First-principles data

* Zn2SSe in P1, neutral Zn-on-Se antisite (site 2 of 3), 36-atom cell: DFT (r2SCAN) largest on-site spin moment 0.246 μB
* (010)-oriented SrCrMn2F8 surface in #65, 11.1 Å film: HISS (remark: not the ground state) largest on-site spin moment 4.484 μB
* Hf2Au3Cu, (110) film, about 7 Å thick, with Hg for the outermost Au: WC (remark: doubtful: the run may have ended in a false, metastable or unconverged electronic or spin state) largest on-site spin moment 0.000 μB
* (11-20)-oriented RuCo2Ni surface in #187, 3.8 Å film: hybrid DFT (HSE06) (remark: doubtful: the run may have ended in a false, metastable or unconverged electronic or spin state) largest on-site spin moment 2.349 μB